Task: estimate the LAK result for In$_{2}$Al$_{2}$N$_{3}$As (Cm, monoclinic) (remark: doubtful: it includes the strain energy of another functional's geometry).
Answer: formation energy from the elements -0.50 eV/atom

Task: estimate the r²SCAN result for VH (Cccm, orthorhombic) (on the lattice of TaH).
Answer: mean nearest-neighbor separation 1.918 Å and mean bond length between the V site and its 4 nearest neighbours 1.918 Å